First-principles data

r²SCAN run on NbWPd [P4/nmm] finished: density of states at the Fermi energy including spin-orbit interaction = 0.50 per eV per atom